gaseous Rh(NH2)(OAc)2, name: bis(acetato)(amido)rhodium
functional: binary-encounter-Bethe (BEB) theory on Hartree-Fock orbitals with an ωB97M-V threshold
remark: not checked against measurements; its ionization threshold is unsure; Hartree-Fock's electronic state may differ from DFT's
total electron-impact ionization cross section at 70 eV: 20.3 Å²
total electron-impact ionization cross section at 100 eV: 20.6 Å²
total electron-impact ionization cross section at 200 eV: 17.5 Å²
total electron-impact ionization cross section at 500 eV: 10.9 Å²
total electron-impact ionization cross section at 1000 eV: 6.73 Å²

a free-standing (111) film of 4 cation layers cut from polar orthorhombic (Pca21) HfO2, polar axis c, with 1 × (OH⁻ added on the positive face and H⁺ added on the negative face) per 45 Å² cell
functional: LDA on r2SCAN+rVV10 geometries
remark: not checked against measurements; sensitive to the arrangement of H
vacuum level at the polarization's positive face minus that at its negative face: 0.40 eV

bare tungsten(110), reaction MoCl5 → MoCl4* + Cl* at a full inhibitor layer of 1,3-dimethylimidazol-2-ylidene (bound by IMe → C5H7N2* + ½ H2; 3.4 per nm²), 1.48 nm² surface unit cell
functional: optB88-vdW//r2SCAN+rVV10
remark: not checked against measurements; the inhibitors move aside, over an unknown barrier
reaction energy (from the separated reactants to the adsorbed products): -2.98 eV

MoO$_2$* → MoO* + O* on Si-terminated tetragonal MoSi$_2$(112) with 12.1 O/nm² preadsorbed, 1.24 nm² surface supercell
functional: r2SCAN+rVV10//rev-vdW-DF2
remark: the same calculation in rev-vdW-DF2 missed its lab check on clean surfaces' barriers; the layer has a lower arrangement that the search missed; the surface itself rearranges; the layer rearranges into a higher form than its reference, and a lower one may exist; may include a further rebuilding of the surface; the clean surface was searched harder than the layer
energy of the transition state less that on the clean surface, both relative to the gas: 1.14 eV

O-precovered Ru(0001) (0.25 ML, hcp sites, 2×2), surface Ru atom (bonded to 9 Ru, and to C of the adsorbate; 1.2 Å below the adsorbate-free surface's top heavy atom) beside reacted HfCp2Me2 (split into C11H13Hf (on O) and CH3 (on Ru)), coverage 0.99 × 10¹⁴ cm⁻²
functional: PBEsol ΔSCF on r2SCAN+rVV10 geometries
remark: its lab check passed, but had no case like this; other products may be lower
core-level Ru 3d5/2 binding energy (from the Fermi level, calibrated to one measured line): 279.68 eV
core-level Ru 3d5/2 binding-energy shift (relative to the substrate's own line): -0.32 eV

the gas-phase reaction Li(mmp) → Li + mmp, mmp: 1-methoxy-2-methyl-2-propoxo
functional: a collision-limit estimate on ωB97M-V//PBE0-D3(BJ)
remark: not checked against measurements
log10 of an upper bound on the high-pressure rate constant in s⁻¹ (200 °C): -29.3
log10 of an upper bound on the high-pressure rate constant in s⁻¹ (300 °C): -21.3
log10 of an upper bound on the high-pressure rate constant in s⁻¹ (400 °C): -15.6

ZrAl (Cmcm), jump of one host Zr atom into a neighboring Zr vacancy, 3.36 Å jump with fractional vector 0.5, -0.18, 0.5
functional: RPBE
remark: not checked against measurements
energy barrier: 1.42 eV

NH$_2$- and H-covered (10-10) face of AlN (one NH$_2$ on each topmost aluminum, one H on each topmost nitrogen), etch step *Al + *NH2 + HF(g) → *Al-F + NH3(g) (HF turning NH2 into NH3), 0.93 nm² supercell
functional: HSE06-D3(BJ)//r2SCAN+rVV10
remark: not checked against measurements
reaction energy (from the separated reactants to the separated products): -1.31 eV
reaction energy (from the separated reactants to the adsorbed products, before desorption): -1.70 eV
desorption energy of the gaseous product: 0.39 eV

amorphous SiO$_2$ surface bearing 4.1 OH groups per nm², inhibitor layer of 3-hexyne (bound by hexyne + H* → C6H11*), surface cell area 1.45 nm², 0.7 molecules nm⁻²
functional: r2SCAN+rVV10
remark: one patch of a glass that a learned potential made; the slab has a lower form; this layer may not form
mean length of the C-O bonds to the surface: 1.39 Å
mean Bader charge of a molecule's largest adsorbed fragment: 0.63 e
change in the cell's dipole moment from the uninhibited surface (positive if its positive end points outward): -0.05 e Å

clean TiN(100), reaction [C4H9S]* + W(CO)6 → [C4H9S]W(CO)5* + CO at a full inhibitor layer of butanethiol (bound by BuSH → C4H9S* + ½ H2; 5.6 per nm²), 1.78 nm² surface unit cell
functional: optB88-vdW//r2SCAN+rVV10
remark: not checked against measurements; from a constrained structure, not a true saddle; its electronic state is in doubt; the reference layer relaxed to a lower form
activation barrier (from the adsorbed state): 5.26 eV

Mo (Im-3m, no. 229), solute W on the (110) surface, unreconstructed vicinal (5 4 -1) surface, steps along [1-11], terrace width 11.5 Å, one W per 8.1 Å of step length, W substituting for a surface-layer Mo atom in the middle of the terrace
functional: GGA-PBEsol
remark: converged only to about 0.04 eV
change in the work function from the clean surface's: 0.02 eV

unimolecular decomposition of the free GaF$_3$ cation to F + GaF$_2$⁺
functional: ωB97M-V//ωB97X-D3(BJ)
remark: not checked against measurements; unsure, as CCSD(T) disagrees
dissociation energy at 0 K: 0.51 eV

adlayer of Cp on Mo/N-terminated β-Mo2N(001), 1.08 nm² surface supercell
functional: r2SCAN+rVV10//rev-vdW-DF2
remark: not checked against measurements
mean formation energy per adsorbate (0.9 per nm², against CH4(g) and H2(g)): 4.44 eV
mean formation energy per adsorbate (1.9 per nm², against CH4(g) and H2(g)): 4.41 eV
mean formation energy per adsorbate (2.8 per nm², against CH4(g) and H2(g)): 4.66 eV
mean formation energy per adsorbate (3.7 per nm², against CH4(g) and H2(g)): 4.86 eV
mean formation energy per adsorbate (4.6 per nm², against CH4(g) and H2(g)): 5.45 eV

OH adsorbed on Rh(111) precovered with 6.0 Cl per nm², 1.01 nm² cell
functional: rev-vdW-DF2
net Bader charge on the adsorbate: -0.40 e
work function change on adsorption: 0.17 eV
highest harmonic wavenumber of the adsorbate: 3538 cm-1

GaAs(110), with one OH on each top Ga and one H on each top As, etch step *Ga + *OH + HF(g) + H2O(g) → *Ga-F + H2O(g) + H2O(g) (HF turning OH into H2O, with H2O as the proton's relay), surface unit cell of 1.35 nm²
functional: r2SCAN+rVV10
remark: the surface is metastable, as it has a lower form
Bader charge of the reacting Ga atom at the transition state: 1.26 e
Bader charge of the reacting F atom at the transition state: -0.79 e

reaction Ta(N(CH3)2)2(NH)* → Ta(N(CH3)2)2* + NH* on N-terminated ε-TaN(10-11)
functional: harmonic transition-state theory on rev-vdW-DF2
remark: this method missed its lab check on barriers; the saddle has no imaginary mode on a rigid slab; the barrier may be too low, as DFT didn't follow the whole path
log10 of the forward rate constant in s⁻¹ (200 °C): 0.0
log10 of the forward rate constant in s⁻¹ (300 °C): 2.3
log10 of the forward rate constant in s⁻¹ (400 °C): 3.9
log10 of the backward rate constant in s⁻¹ (300 °C, per site at unit coverages): 6.2